Computed values

| formula | symmetry | method | remark | result |
|---|---|---|---|---|
| zirconium titanium palladium silicide (ZrTiPd<sub>2</sub>Si<sub>2</sub>) | P-4m2 | N12 | doubtful | static dielectric constant 24 |
| titanium tantalum thallium carbide (Ti<sub>3</sub>TaTl<sub>2</sub>C<sub>2</sub>) | P3m1 | MACE-MPA-0 (machine-learned potential) | - | volume 16 Å³ per atom |